Computed values

Within r2SCANh, Sr2Ga2O5 (space group Pbca) is found to have an average volume per atom of 14 Å³ per atom.
Within r2SCAN, Na2Ga11O17 (space group R-3m) is found to have a minimum plasma energy over polarizations of 1.91 eV, a second-highest principal plasma energy divided by the highest of 1, a flat-surface absorptance averaged over the solar spectrum of 74 %, a light transmittance τ_v of a layer of thickness 10 nm under daylight illumination of 98 %, a negative of the ratio of the real to the imaginary part of the permittivity at 633 nm of 0.00 and a reflectivity R(λ = 633 nm) of 2 %.
Ti5VGe12 (space group F222) (spin-orbit: if heavy) was studied in phonons alone in r2SCAN, at 300 K, where its phonon-limited electrical resistivity at 300 K equals 17.86 μΩ cm and its conduction-electron mean free path at 300 K calculated with r2SCAN plus any correction for spin-orbit interaction equals 11.7 nm.
Within r2SCAN, RePt2 (space group P63/mmc) is found to have an E_form of -0.1 eV/atom.
NbMoO2F6 (space group C2) was studied in r2SCAN+U+rVV10, where its E_form equals -2.8 eV/atom.
W3Re2C2N (space group P-6m2) was studied in PBEsol, where its average volume per atom equals 11 Å³ per atom.
ErCuO2 (space group P2/c) was studied in r2SCAN+U, where its B_0 equals 137 GPa.
the BaSr2(AsO4)2 (0001) surface (space group R-3m) was studied in r2SCAN, where its ionization potential (IP) equals 5.1 eV.
LaRhPdSn2 (space group P21/m) was studied in r2SCAN, where its average volume per atom equals 22 Å³ per atom.
the Ta2H3 (101) surface (space group Fdd2) was studied in r2SCAN, where its specific surface energy equals 0.8 J/m2.
V6IrSi (space group P-4m2) was studied in r2SCAN, where its B_0 equals 230 GPa.
Within r2SCAN+rVV10, CdI (space group Pnnm) is found to have a D_calc of 5.73 g/cm³ and a cohesive energy E_c of 1.86 eV/atom.
MgHBr (space group R-3m) was studied in r2SCAN+rVV10, where its computed E_g equals 3.0 eV.
Experimentally, HgIn2Te4 (phase not stated) has a band gap of 0.9 eV (indirect). Within HSE06, HgIn2Te4 (space group P-42c) is found to have a computed E_g of 1.4 eV.
Within r2SCAN, Zn2SiO4 (zinc silicate) (space group Fddd) (remark: without LO-TO splitting) is found to have a highest optical phonon frequency at Γ of 972 cm⁻¹.
Within r2SCAN, Cs2HfWB2O9 (space group Pna21) (remark: without LO-TO splitting) is found to have a highest optical phonon frequency at Γ of 1468 cm⁻¹.
Mg3B4 (space group R-3m) (spin-orbit: if heavy) was studied in isotropic Eliashberg theory in r2SCAN, where its isotropic Migdal–Eliashberg critical temperature equals 3.8 K.
Within full matrix elements in PBEsol, on HSE06's bands, YAg3Te3 (space group P-31m) (carriers: electrons) (remark: not converged) is found to have an electron mobility μ_e (full matrix elements) of 190 cm2/V·s.
Within r2SCAN, the (112) surface of MgHgZnP2 (space group I41/acd) is found to have a specific surface energy of 0.5 J/m2.
the Ni4Bi3 (021) surface (space group Cmcm) (no spin) was studied in r2SCAN+rVV10, where its specific surface energy equals 0.9 J/m2.
Ba3Mo4O12 (space group Im-3m) was studied in r2SCAN+rVV10, where its D_calc equals 6.51 g/cm³, its energy relative to competing phases equals 39 meV/atom, its cohesive energy E_c equals 6.03 eV/atom and its electronic DOS g(E_F) equals 0.14 per eV per atom.
BeGeAs2 (space group Pmc21) was studied in r2SCAN, where its average volume per atom equals 20 Å³ per atom.
Within HSE06, Hg13Cd2As8Cl12 (space group P21/c) is found to have a computed E_g of 2.5 eV.
GaSiTe (space group R-3m) was studied in r2SCAN+rVV10, where its computed Kane energy parameter of the lowest vertical band-to-band transition equals 0.31 eV.
Experimentally, Ti2O3 (R-3c) has a bulk modulus of 207.6 GPa (adiabatic). Ti2O3 (space group Pbca) was studied in r2SCAN+U, where its B_0 equals 202 GPa.
Lu2Hf2O7 (lutetium hafnate) (space group C2/m) was studied in HSE06, where its phonon thermal conductivity along a at 300 K from the BTE with HSE06 force constants equals 5.82 W/m-K, its κ_ph,b (300 K, HSE06 BTE) equals 5.38 W/m-K, its κ_L along c at 300 K (HSE06, phonon BTE) equals 5.33 W/m-K, its MFP below which phonons contribute 50% of κ_lat at 300 K (HSE06, BTE) equals 39.8 nm, its directionally averaged lattice thermal conductivity κ_L of the isotopically pure crystal at 300 K from the HSE06 phonon BTE equals 5.52 W/m-K and its 4-phonon scattering normalised by total scattering for heat-transporting modes at 300 K (phonon Boltzmann equation, HSE06 hybrid DFT) equals 11.6 %.
BaMoF8 (space group P422) (element: F) was studied in an NMR calculation (GIPAW in r2SCAN-L), where its Ω(¹⁹F) equals 363 ppm.
Within r2SCAN with the coupling to phonons, BaZn2Ga2 (space group I4/mmm) (spin-orbit: if heavy) is found to have an electronic heat capacity coefficient calculated with r2SCAN, after any correction for spin-orbit interaction of 7.21 mJ/(mol K²).
pyrochlore Sn2Ta2O7 was studied in r2SCAN, where its E_form equals -2.4 eV/atom.
Within perturbation theory (r2SCAN), BaSnGeSbAs (space group P42) (temperature: 300, bands: hse06, carriers: electrons, doping: 19) is found to have an ε_∞ (AMSET input) of 14.0.
Within r2SCAN, Ir3Bi2S2 (space group R-3m) is found to have an E_form of -0.1 eV/atom.
Within r2SCAN, Fe2GaAs2 (space group Pm) is found to have a maximum local moment m_max of 2.83 μB, a spontaneous magnetization of 0.00 T, an absolute value of the spin polarization at E_F of 0.00 % and an energy advantage of parallel spin alignment over the best alternative arrangement of -16 meV per magnetic atom.